Computed values

ωB97M-V//r2SCAN+rVV10 run on TiCl4 on clean diamond(100) with an (2×1) reconstruction of unbuckled dimers, coverage 0.99 × 10¹⁴ cm⁻², molecular state (remark: the same calculation in r2SCAN+rVV10 missed its lab check; partly dissociated, with a bond stretched by over 18%) finished: E_ads (negative for stable adsorption) = -2.16 eV
DFT-r2SCAN run on non-crystalline InGaZnO4 formed by cooling at 3 kelvin per picosecond, O atom (bonded to 2 In and 1 Ga; 3.13 Å from the defect) at an O vacancy (charge +2; the missing O was bonded to 1 In, 1 Ga and 1 Zn; nearest metals Zn at 2.2 Å, Ga at 2.5 Å, In at 2.7 Å, Ga at 3.2 Å and In at 3.4 Å) (remark: not checked against measurements; a learned potential made the glass; without the cell's charged background, about 0.2 eV higher per unit of positive charge; with the core hole its sign may differ) finished: initial-state O 1s binding energy relative to the average for oxygen in the defect-free film = 0.53 eV, O 1s binding energy shift in the initial-state approximation, relative to the same atom without the defect = 0.62 eV